Calculated properties

[PBE] tetragonal BaPbTi₂O₆ (P4/mmm) (remark: doubtful): orientationally averaged effective hole mass (harmonic average) = 1.521 m_e
[LDA] SrSnO2 (P4mm) (remark: doubtful): orientationally averaged effective hole mass (harmonic average) = 0.667 m_e
[PBEsol] monoclinic CsBSe₃ (P2₁/c), -3% strain along [010], no Poisson relaxation (remark: doubtful): orientationally averaged effective hole mass (harmonic average) = 1.114 m_e
[r2SCAN] Bi₂Te₂S, two-dimensional structure: orientationally averaged effective hole mass (harmonic average) = 0.349 m_e
[PBEsol] Cs4CdPb3Br12 (Im-3m) (remark: doubtful): orientationally averaged effective hole mass (harmonic average) = 0.294 m_e
[rev-vdW-DF2] orthorhombic AlBN₂ (Amm2): orientationally averaged effective hole mass (harmonic average) = 1.224 m_e
[PBEsol+D3(BJ)] cubic AgBr (F-43m): orientationally averaged effective hole mass (harmonic average) = 0.435 m_e [lab value: AgBr (Fm-3m): hole mass 1.71 m_e (single crystal, polaron mass; one of two values from band anisotropy, cyclotron resonance)]
[PBE] trigonal InAl₂P₃ (P3m1), [0001], [1-100] shear strain component = +3.6%: orientationally averaged effective hole mass (harmonic average) = 0.300 m_e, E_strain = 3.200 meV per atom, τ_shear = 1.248 GPa
[GLLB-SC] W2MoS6, sheet, +1% biaxial strain in its plane (remark: doubtful): orientationally averaged effective hole mass (harmonic average) = 0.435 m_e
[LAK] SnGeO4 (P-421m): orientationally averaged effective hole mass (harmonic average) = 1.508 m_e
[r2SCAN] tetragonal ordered CsSnCl₁.₅Br₁.₅ (P4mm): orientationally averaged effective hole mass (harmonic average) = 0.146 m_e
[PBEsol] tetragonal Hf₃SnO₈ (P4/mmm): orientationally averaged effective hole mass (harmonic average) = 0.858 m_e